At the DFT-HSE06 level, PbBI₅ (P4/n) shows a calculated electronic band gap of 2.5 eV. At the an optimally tuned hybrid with spin-orbit coupling level, TlScOF₂ (P4/mmm) shows a calculated electronic band gap of 3.5 eV. At the r²SCAN+D4 level, tellurium dichloride (C2) shows a calculated electronic band gap of 0.2 eV. At the DFT-PBE level, YSb₇ (Pm-3m) shows a calculated electronic band gap of 0.0 eV. At the DFT-HSE06 level, Ag₄P₂S₇ (C2/c) shows a calculated electronic band gap of 2.9 eV. According to an optimally tuned hybrid with spin-orbit coupling, Rb₂(IO₃)(NO₃) (Cm) has a calculated electronic band gap of 5.1 eV. At the DFT-HSE06 level, Rb₂RhInH₆ (Fm-3m) shows a calculated electronic band gap of 1.6 eV. At the DFT-r2SCAN level, RbNaSiO₃ (P2₁) shows a calculated electronic band gap of 4.7 eV. At the r²SCAN+rVV10 level, SnP2Se6 (Fdd2) shows a calculated electronic band gap of 1.2 eV. According to r²SCAN+rVV10, SnBr₂Cl₄ (P1) (no spin) has a calculated electronic band gap of 1.3 eV. According to DFT-r2SCAN, lanthanum dititanate (Cmc2₁) has a calculated electronic band gap of 3.3 eV. In the lab, La2Ti2O7 (monoclinic perovskite, P21) shows a band gap of 3.8 eV. At the DFT-HSE06 level, Sb₂O₃(TeO₃) (P2₁) shows a calculated electronic band gap of 3.5 eV.